[RPBE on r²SCAN geometries] tetragonal niobium trialuminide in I4/mmm, vanadium diffusion by exchange with a vacancy, on Al's site, paired with a vacancy of Al (remark: not checked against measurements; an upper bound; activation energies built on it missed their lab check): in-plane migration barrier, (001) plane = 1.20 eV, Em (3D), upper bound = 1.41 eV, highest transition-state energy among the impurity hops, referenced to the ground-state impurity–vacancy complex = 0.89 eV
[optB86b-vdW on r²SCAN geometries] Pd2Si in P-62m, Na migration by the vacancy mechanism, on Pd's site, paired with a vacancy of Pd (remark: not checked against measurements; activation energies built on it missed their lab check): in-plane migration barrier, (001) plane = 1.25 eV, Em (3D), upper bound = 1.68 eV, highest transition-state energy among the impurity hops, referenced to the ground-state impurity–vacancy complex = 0.55 eV
[PBEsol] diffusion of the pair of substitutional Cl and a vacancy on Al sites along the Σ3 (112)[1-10] symmetric tilt grain boundary in L12 Al3Sc (remark: not checked against measurements): migration energy along [1-10] = 1.62 eV, migration energy along [11-1] = 1.71 eV, excess migration barrier over bulk for the easiest direction = 0.11 eV, migration barrier in the easiest direction minus the bulk's, plus the segregation energy = -1.41 eV
[PBEsol on r²SCAN geometries] Mo2C in Pbcn, In migration by the vacancy mechanism, on Mo's site, paired with a vacancy of Mo, axes a < c < b (remark: not checked against measurements; activation energies built on it missed their lab check): Em (3D) = 3.26 eV, highest transition-state energy among the impurity hops, referenced to the ground-state impurity–vacancy complex = 0.99 eV
[RPBE] Ni vacancy on Al-terminated D513 Ni2Al3(10-11), ideal cut, lowest-energy termination (remark: the same calculation in r2SCAN missed its lab check on pure metals' adatoms; a lower path may exist; may not be converged with the cell's size): migration energy along [010] = 1.62 eV, diffusion activation energy Q = E_f + Em along [010], stoichiometric crystal at 300 °C = 1.94 eV, ΔE_mig (∥ [010], relative to lowest metastable state on path) = 1.58 eV
[PBEsol on r²SCAN geometries] cubic nickel monoaluminide in Pm-3m, Si diffusion by exchange with a vacancy, starting from Si on Ni's site and a vacancy of Ni, whose lowest pair has Si moved to Al's site (remark: not checked against measurements; an upper bound; activation energies built on it missed their lab check): Em (3D) = 2.06 eV, highest transition-state energy among the impurity hops, referenced to the ground-state impurity–vacancy complex = 1.04 eV
[PBEsol on r²SCAN geometries] hexagonal elemental ruthenium in P6_3/mmc, Os diffusion by exchange with a vacancy, on Ru's site, paired with a vacancy of Ru (remark: not checked against measurements): Em (3D) = 2.76 eV, highest transition-state energy among the impurity hops, referenced to the ground-state impurity–vacancy complex = 2.76 eV, solute–vacancy binding enthalpy at 0 K (positive when the pair is bound) = 0.02 eV
[HSE06] alpha-calcium difluoride, interstitial Cl (Cl_{i}) diffusion, path: the lowest for long-range travel, charge +1 (remark: not checked against measurements): Em = 1.04 eV, migration volume (positive if pressure raises the barrier) = -2.0 Å3, rate of change of the diffusion barrier with equibiaxial tensile strain in the (001) plane, lowest value over orientations = -3 meV/%, biaxial strain sensitivity of the activation energy for migration, (001) plane, tension positive, signed maximum over orientations = 25 meV/%, smallest signed change in migration barrier per unit tensile strain over all orientations, uniaxial stress along [110] = -28 meV/%, maximum strain derivative of the migration barrier over orientations, uniaxial stress along [110] (tensile strain positive) = 41 meV/%
[RPBE on r²SCAN geometries] IrO2 in P42/mnm, Re migration by the vacancy mechanism, on Ir's site, paired with a vacancy of Ir (remark: not checked against measurements; a lower path may be missing; activation energies built on it missed their lab check): Em (3D) = 4.93 eV, highest transition-state energy among the impurity hops, referenced to the ground-state impurity–vacancy complex = 4.83 eV
[optB86b-vdW on r²SCAN geometries] tetragonal TiTaN2 in I4_1/amd, N-vacancy-assisted migration of N-site Pt, an ordered alloy (remark: not checked against measurements; activation energies built on it missed their lab check): migration energy along [010] = 2.88 eV, Em (3D), upper bound = 2.95 eV, highest transition-state energy among the impurity hops, referenced to the ground-state impurity–vacancy complex = 2.04 eV
[PBEsol] interstitial H diffusion along the (11-22) twin boundary in WC-type TaN (remark: not checked against measurements): migration energy along [1-100] = 2.59 eV, migration energy along [11-2-3] = 0.30 eV, excess migration barrier over bulk for the easiest direction = -1.36 eV, migration barrier in the easiest direction minus the bulk's, plus the segregation energy = -2.85 eV
[optB86b-vdW on r²SCAN geometries] cubic columbium in Im-3m, Be diffusion by exchange with a vacancy, on Nb's site, paired with a vacancy of Nb (remark: not checked against measurements): Em (3D) = 0.91 eV, highest transition-state energy among the impurity hops, referenced to the ground-state impurity–vacancy complex = 0.91 eV, solute–vacancy binding enthalpy at 0 K (positive when the pair is bound) = 0.41 eV
[RPBE] diffusion of the pair of substitutional Mg and a vacancy on Al sites in bulk CsCl-type IrAl (remark: not checked against measurements): migration energy barrier = 2.56 eV
[r²SCAN] Ag in Fm-3m, W migration by the vacancy mechanism, on Ag's site, paired with a vacancy of Ag (remark: not checked against measurements): Em (3D) = 1.09 eV, highest transition-state energy among the impurity hops, referenced to the ground-state impurity–vacancy complex = 1.09 eV, solute–vacancy binding enthalpy at 0 K (positive when the pair is bound) = 0.02 eV
[PBEsol on r²SCAN geometries] NiSi2 in Fm-3m, Hf migration by the vacancy mechanism, on Ni's site, paired with a vacancy of Ni (remark: not checked against measurements; activation energies built on it missed their lab check): Em (3D) = 3.02 eV, highest transition-state energy among the impurity hops, referenced to the ground-state impurity–vacancy complex = 3.02 eV
[PBEsol] diffusion of the interstitial N along the (101)[010] symmetric tilt grain boundary in θ-CuAl2 (remark: not checked against measurements; a lower structure of the clean boundary exists): migration energy along [010] = 2.44 eV, migration energy along [-101] = 2.44 eV, excess migration barrier over bulk for the easiest direction = 0.88 eV, migration barrier in the easiest direction minus the bulk's, plus the segregation energy = 0.36 eV
[RPBE on r²SCAN geometries] Ta in Im-3m, Hf migration by the vacancy mechanism, on Ta's site, paired with a vacancy of Ta (remark: not checked against measurements): Em (3D) = 0.73 eV, highest transition-state energy among the impurity hops, referenced to the ground-state impurity–vacancy complex = 0.49 eV, solute–vacancy binding enthalpy at 0 K (positive when the pair is bound) = 0.40 eV
[r²SCAN] Hf in P63/mmc, Ir migration by the vacancy mechanism, on Hf's site, paired with a vacancy of Hf (remark: not checked against measurements): in-plane migration barrier, (001) plane = 1.00 eV, Em (3D), upper bound = 1.18 eV, highest transition-state energy among the impurity hops, referenced to the ground-state impurity–vacancy complex = 1.00 eV, solute–vacancy binding enthalpy at 0 K (positive when the pair is bound) = 0.21 eV
[r²SCAN] diffusion of the pair of substitutional Zr and a vacancy on Si sites along the (112)[1-10] symmetric tilt grain boundary in C11b WSi2 (remark: not checked against measurements): migration energy along [1-10] = 4.40 eV, migration energy along [11-1] = 5.14 eV, excess migration barrier over bulk for the easiest direction = 2.64 eV, migration barrier in the easiest direction minus the bulk's, plus the segregation energy = -0.56 eV
[optB86b-vdW on r²SCAN geometries] cubic RuTi in Pm-3m, K diffusion by exchange with a vacancy, on Ti's site, paired with a vacancy of Ti (remark: not checked against measurements; an upper bound; activation energies built on it missed their lab check): Em (3D) = 2.61 eV, highest transition-state energy among the impurity hops, referenced to the ground-state impurity–vacancy complex = 0.74 eV
[RPBE on r²SCAN geometries] Ta2N in P-31m, Mg migration by the interstitial mechanism (remark: not checked against measurements): in-plane migration barrier, (001) plane = 1.07 eV, Em (3D) = 1.18 eV, transition-state solution energy of Mg, highest saddle, vs. elemental bulk Mg = 9.05 eV
[RPBE on r²SCAN geometries] hexagonal zirconium boride in P6/mmm, Nb diffusion by exchange with a vacancy, on Zr's site, paired with a vacancy of Zr (remark: not checked against measurements; activation energies built on it missed their lab check): in-plane migration barrier, (001) plane = 6.51 eV, Em (3D), upper bound = 8.00 eV, highest transition-state energy among the impurity hops, referenced to the ground-state impurity–vacancy complex = 6.51 eV
[r²SCAN] zinc blende gallium monophosphide in F-43m, interstitial S (S_{i}) diffusion, path: the lowest for long-range travel, charge 0 (remark: not checked against measurements): Em = 0.85 eV, migration volume (positive if pressure raises the barrier) = 2.5 Å3, rate of change of the diffusion barrier with equibiaxial tensile strain in the (001) plane, lowest value over orientations = -45 meV/%, biaxial strain sensitivity of the activation energy for migration, (001) plane, tension positive, signed maximum over orientations = 43 meV/%, smallest signed change in migration barrier per unit tensile strain over all orientations, uniaxial stress along [110] = -39 meV/%, maximum strain derivative of the migration barrier over orientations, uniaxial stress along [110] (tensile strain positive) = 82 meV/%
[r²SCAN] diffusion of the pair of substitutional As and a vacancy on Si sites along the coincidence interface of C54 TiSi2(001) with Si-terminated 3C-SiC(111), matched at 3:7 surface cells, rotated by 10.7°, SiC strained by 1.6% and 1%, with a the shortest axis and c the longest (remark: this method missed its lab check; an idealized interface): migration energy along [110] = 2.04 eV, migration energy in the plane, orthogonal to [110] = 2.04 eV, excess migration barrier over bulk for the easiest direction = 1.34 eV, migration barrier in the easiest direction minus the bulk's, plus the segregation energy = -0.86 eV
[r²SCAN] hexagonal vanadium aluminium carbide in P6_3/mmc, Ga diffusion by exchange with a vacancy, on Al's site, paired with a vacancy of Al (remark: not checked against measurements; activation energies built on it missed their lab check): in-plane migration barrier, (001) plane = 0.84 eV, highest transition-state energy among the impurity hops, referenced to the ground-state impurity–vacancy complex = 0.64 eV
[r²SCAN] wurtzite zinc monoxide, interstitial Pd (Pd_{i}) diffusion, path: the lowest for long-range travel within one plane, charge +1 (remark: not checked against measurements): Em = 0.52 eV
[optB86b-vdW on r²SCAN geometries] TiSi2 in Fddd, Sc migration by the vacancy mechanism, on Ti's site, paired with a vacancy of Ti, axes a < b < c (remark: not checked against measurements; an upper bound; activation energies built on it missed their lab check): migration energy along [101] = 3.79 eV, Em (3D), upper bound = 3.84 eV, highest transition-state energy among the impurity hops, referenced to the ground-state impurity–vacancy complex = 3.49 eV
[optB86b-vdW on r²SCAN geometries] cubic Mo3Al in Pm-3n, W diffusion by exchange with a vacancy, on Mo's site, paired with a vacancy of Mo (remark: not checked against measurements; activation energies built on it missed their lab check): migration energy along [100] = 3.37 eV, Em (3D), upper bound = 3.42 eV, highest transition-state energy among the impurity hops, referenced to the ground-state impurity–vacancy complex = 3.38 eV
[HSE06] zinc blende ZnS in F-43m, Zn-vacancy-assisted migration of Zn-site Si, path: the lowest for long-range travel, charge 0 (remark: not checked against measurements): Em = 2.37 eV, migration volume (positive if pressure raises the barrier) = -9.1 Å3, rate of change of the diffusion barrier with equibiaxial tensile strain in the (001) plane, lowest value over orientations = -52 meV/%, biaxial strain sensitivity of the activation energy for migration, (001) plane, tension positive, signed maximum over orientations = 158 meV/%, smallest signed change in migration barrier per unit tensile strain over all orientations, uniaxial stress along [110] = -30 meV/%, maximum strain derivative of the migration barrier over orientations, uniaxial stress along [110] (tensile strain positive) = 81 meV/%
[PBEsol] diffusion of the pair of substitutional P and a vacancy on Al sites in bulk CsCl-type RhAl (remark: not checked against measurements): migration energy barrier = 2.34 eV
[RPBE on r²SCAN geometries] cubic aluminium in Fm-3m, Cu diffusion by exchange with a vacancy, on Al's site, paired with a vacancy of Al (remark: not checked against measurements): Em (3D) = 0.51 eV, highest transition-state energy among the impurity hops, referenced to the ground-state impurity–vacancy complex = 0.51 eV, solute–vacancy binding enthalpy at 0 K (positive when the pair is bound) = -0.03 eV
[RPBE] diffusion of the interstitial Al along the Σ5 (210)[001] symmetric tilt grain boundary in rock-salt TiN (remark: not checked against measurements): migration energy along [001] = 0.42 eV